First-principles data

PBEsol gives Li4TaBiNb2O12 (C2) (remark: doubtful: the cell and its end members may not have kept one structure) a mixing enthalpy with respect to C2/m Li2TaNbO6 and C2/m Li2BiNbO6 of 19.28 meV atom⁻¹.